According to DFT-r2SCAN, a Ga atom (bonded to 4 O; 2.66 Å from the defect) at an O vacancy holding two H (charge 0; as two H on metals; the missing O was bonded to 2 In and 1 Zn; nearest metals In at 2.0 Å, In at 2.1 Å, Zn at 2.2 Å, Ga at 2.9 Å and Zn at 3.3 Å) in a-InGaZnO₄ model prepared by cooling at 3 K/ps (remark: not checked against measurements; a learned potential made the glass; with the core hole its sign may differ) has a Ga 1s binding energy shift in the initial-state approximation, relative to the Ga mean in the pristine film of 0.02 eV and an initial-state Ga 1s core-level binding energy shift relative to the same atom in the defect-free structure of -0.43 eV.